Simulation summary

Within ωB97M-V//ωB97X-D3(BJ), the gas-phase ion-pair formation e⁻ + Rh(OH) → Rh⁺ + OH⁻ + e⁻ (remark: not checked against measurements; an atom's spin-orbit lowering may be too small) is found to have a minimum energy thermochemically required for the reaction at 0 K of 8.62 eV.
Within RPBE at r2SCAN's lattice, N on Te's site next to interstitial H in ZnTe (F-43m) (charge 0, C3v symmetry, local vibrational mode: the highest of 5, mainly a stretch of N-H) is found to have a harmonic frequency calculated in the 64-atom host supercell with one k-point of 3319 cm⁻¹.